Compound; Symmetry; System; Theory; Remark; PAW-sphere p spin population of the atom [electrons]
HfO2; Pca21; In on Hf's site, charge -2, spin 1/2, about C1 symmetry, nucleus: O with 3 Hf at 2.10 to 2.17 Å and 1 In at 2.26 Å, 2.26 Å from the atom with the most spin; HSE; "this charge is never the stable one; the electron may be partly the host's own"; 0.026